- gaseous RuO2Br2, name: dibromodioxoruthenium: binary-encounter-Bethe (BEB) theory on Hartree-Fock orbitals with an ωB97M-V threshold (remark: not checked against measurements; its ionization threshold is unsure; Hartree-Fock's electronic state may differ from DFT's) total electron-impact ionization cross section at 12 eV 0.292 Å², total electron-impact ionization cross section at 15 eV 1.72 Å², total electron-impact ionization cross section at 20 eV 4.62 Å², total electron-impact ionization cross section at 30 eV 8.84 Å², total electron-impact ionization cross section at 50 eV 12.4 Å², total electron-impact ionization cross section at 70 eV 13.3 Å²
- Hf-substituted perovskite BaTiO<sub>3</sub> (5 Hf on Ti sites per 8 formula units), one quasi-random cell, stress-free, space group Amm2: HSE06 on r2SCAN+rVV10 geometries (remark: not checked against measurements) computed band gap 4.23 eV
- zinc-blende GaAs, O-Si pair (OAs–SiAs), charge 0, atom: Si with 4 Ga at 2.34 to 2.40 Å, part of the defect: HSE06 ΔSCF on r2SCAN geometries (remark: such values missed their lab check; one k-point can split like atoms by about 0.3 eV; the frozen core may make Si's shifts 10 to 20% too large) core-level Si 2p binding-energy shift (relative to Si on Ga's site at charge +1) -2.65 eV
- one Ir atom adsorbed on a freestanding 1H-MoS<sub>2</sub> monolayer bearing one upper-surface V_S, at 4% biaxial tension, as adsorbed, incident from above, supercell with 80 atoms in the sheet: HSE06+rVV10 on r2SCAN+rVV10 geometries highest filled level relative to the vacuum (on the atom's side) -6.03 eV, lowest empty level relative to the vacuum (on the atom's side) -5.05 eV